Q: What does r2SCAN+rVV10 give for In2TeO6 (indium tellurate) [P321, No. 150]?
A: The calculated electronic band gap is 2.09 eV.